Computed values

PtS2Cl6 (space group P-1, no. 2) (at 4 GPa) was studied in PBEsol, where its calculated Eg equals 1.64 eV.

Al5N2PAs2 (space group R3m, no. 160) (R3m order with 10% unlike pairs) was studied in SCAN+rVV10, where its calculated Eg equals 0.00 eV.

Within LDA, SrTaO3 (space group I4/mcm) is found to have a calculated Eg of 0.00 eV.

Within GW (G0W0@r²SCAN), GaSF (space group P3m1, no. 156) is found to have a calculated Eg of 5.43 eV.

Within DD-RSH-CAM, BaSCl (space group C2/m, no. 12) is found to have a calculated Eg of 4.29 eV.

Cd7S3Te4 (space group R3m, no. 160) was studied in revTPSS, where its calculated Eg equals 0.19 eV.

Within HISS, Y3Sc3Al2N8 (space group R3m, no. 160) (+0.75% uniaxial strain along [1-100]) is found to have a calculated Eg of 1.59 eV.

Within r²SCANh, PbBeZn2S4 (space group P3m1, no. 156) (on the lattice of PbBeZn2Se4) is found to have a calculated Eg of 1.09 eV.

Within B3LYP, Mg2AsP7 (space group P1) (-3% uniaxial strain along [001], other dimensions held) is found to have a calculated Eg of 1.50 eV.

Within PBEsol, Ag2HgSiSTe3 (space group Cm, no. 8) is found to have a calculated Eg of 0.31 eV.

Within sX-LDA, oxygen (space group P4_2/mnm, no. 136) (at 4 GPa) is found to have a calculated Eg of 4.70 eV.

Fe2Pt3Cu2 (space group C2/m, no. 12) was studied in optPBE-vdW, where its calculated Eg equals 0.00 eV.

Ba2TiSnO6 (space group Fm-3m, no. 225) was studied in B3LYP, where its calculated Eg equals 4.92 eV.

Pb2CdSSe2 (space group I4mm, no. 107) (+1.6% biaxial strain in the (001) plane) was studied in HSE06, where its calculated Eg equals 0.65 eV.

NiCrF5 (space group C2/c, no. 15) was studied in HSE06, where its calculated Eg equals 4.82 eV.

Within PBE0@PBE, tellurium(IV) chloride (space group I4_1/amd, no. 141) is found to have a calculated Eg of 4.69 eV.

Within LDA, H8As2ClF (space group F-43m, no. 216) is found to have a calculated Eg of 4.40 eV.

NaLiZnTe2 (space group P3m1, no. 156) (-1.5% biaxial strain in the (0001) plane) was studied in optB88-vdW+U, where its calculated Eg equals 1.04 eV.

Within HISS, Co2B3 (space group P63/mmc) (on the lattice of Ru2B3) is found to have a calculated Eg of 0.00 eV.

Within HSE06, CaCu3Si2 (space group P6/mmm, no. 191) is found to have a calculated Eg of 0.00 eV.

Sr2NbN3 (space group C2/c) (-1% biaxial strain in the (001) plane) was studied in PBEsol, where its calculated Eg equals 2.23 eV.

LiNbRuGe (space group F-43m) (on the lattice of LiNbRuSi) was studied in r2SCAN, where its calculated Eg equals 0.57 eV.

Within HSE06, CuFeBi (space group P4/nmm, no. 129) (+1.6% uniaxial strain along [001]) is found to have a calculated Eg of 0.00 eV.

Within rVV10, Li7VO6 (space group R3, no. 146) is found to have a calculated Eg of 1.82 eV.

Cr2FeGaN (space group P4/mmm, no. 123) (+2.4% biaxial strain in the (001) plane) was studied in r2SCAN, where its calculated Eg equals 0.00 eV.

MoCoNi2 (space group P4/mmm, no. 123) was studied in LDA, where its calculated Eg equals 0.00 eV.

Pb2Ge3C (space group P3m1, no. 156) was studied in HSE06, where its calculated Eg equals 0.00 eV.

Within HISS, Mn2FePtNi8 (space group Cm) (+0.8% biaxial strain in the (100) plane) is found to have a calculated Eg of 0.00 eV.

Within r2SCAN, Y3Pd2In3 (space group P-62m, no. 189) (-0.8% biaxial strain in the (0001) plane) is found to have a calculated Eg of 0.00 eV.

Within sX-LDA, Er3GaO (space group Pm-3m, no. 221) is found to have a calculated Eg of 0.00 eV.

Within WC, Zn4HgS4Te (space group Cm, no. 8) (remark: doubtful: the gap is so narrow that the bands may be crossed or inverted) is found to have a calculated Eg of 0.10 eV.

Within PBEsol, Ir2AuCu21 (space group P2/m, no. 10) is found to have a calculated Eg of 0.00 eV.